DFT results

When tetragonal Ca2BeN2 (I4/mmm, No. 139) is calculated with r²SCAN, the r2SCAN-calculated ε_inf is 5.06.

We ran PET-MAD corrected by r²SCAN, by classical dynamics on Lu3Al5O12 garnet (element: O, temperature: 1500, vacancies: 2) and found that its log10 of the O tracer diffusion coefficient (or its upper bound) at 1500 K with 2% O vacancies, from MD with a DFT-corrected potential is -7.12 cm²/s, its log10 partial ionic conductivity of oxygen at 1500 K with 2% of O sites unoccupied (DFT-corrected force-field MD, value or upper bound) is -1.66 S/cm and its Ea for O diffusion (2% O-site vacancies, DFT-corrected MLIP-MD) is 0.80 eV.

When Y3ONS2 (C2/m) is calculated with HSE06, the calculated direct band gap is 3.38 eV, the calculated E_gap with SO coupling is 3.26 eV, the density is 4.44 g cm⁻³ and the formation energy ΔEcp relative to the most competing phases is 8 meV/atom.

When monoclinic Ca2P6O17 (P21, No. 4) is calculated with DD-r²SCANH, the calculated band gap is 10.30 eV.

We ran r²SCAN+rVV10 on monoclinic GaAl2Te3 (C2/m, No. 12) and found that its shear modulus G is 14 GPa and its E-modulus is 34 GPa.

We ran r²SCAN+U on interstitial Li in La2NiO4 (Cmce) and found that its insertion voltage for a single Li atom is -1.62 V, its relaxation volume of one Li interstitial is 14.0 Å³ and its net spin moment change of the simulation cell after inserting one lithium atom is 1 μ_B.

We ran r²SCAN on orthorhombic Bi3O2F5 (Pnma, No. 62) and found that its equilibrium crystal shape (ECS) elongation is 1.544, its equilibrium crystal shape (ECS) flatness is 1.2, its dominant facet family's share of the equilibrium crystal shape (ECS) area is 39 %, its average surface energy of the equilibrium crystal shape is 0.34 J/m², its nanoparticle formation energy (size 5 nm) is -2.170 eV/atom and its sphericity Ψ of the equilibrium particle shape is 0.85.

When ScIrSb (F-43m) is calculated with r²SCAN+rVV10, the shear modulus G is 57 GPa and the E-modulus is 150 GPa.